{"formula": "Tl6SBr4", "sg": "P4/mnc", "xc": "r2SCAN+rVV10", "calculated E_g [eV]": 1.81}
{"formula": "NaScSe2 (sodium scandium selenide)", "sg": "R-3m", "xc": "DD-r2SCANH with spin-orbit coupling", "calculated E_g [eV]": 2.45}